When monoclinic PmScSiO5 (space group C2/c) is calculated with r²SCAN, the E_form is -3.56 eV per atom.
When ZrRuO4 (space group I41md) is calculated with HSE, the theoretical smallest valence-to-conduction band separation at the same k-point is 1.79 eV.